Formula & Space group & Case & Theory & Result \\
\hline
YNiZnSi2 & I-4m2 & - & mBEEF & volume 15.6 Å³ per atom \\
SrTiF5 & C2/c & - & LDA & largest spin moment on one atom 0.887 μB \\
ordered Ga0.4Al0.6As & Cm & -0.8% uniaxial strain along [100] & HSE06 & volume 22.8 Å³ per atom \\
TaRh2Cu & P4/mmm & - & PET-OMat-S (machine-learned potential) & shear modulus (Hill average) 108.7 GPa; Young's modulus (Hill average) 281.1 GPa; elastic constant C11 330.6 GPa; elastic constant C12 146.5 GPa; elastic constant C13 183.3 GPa; elastic constant C33 350.0 GPa \\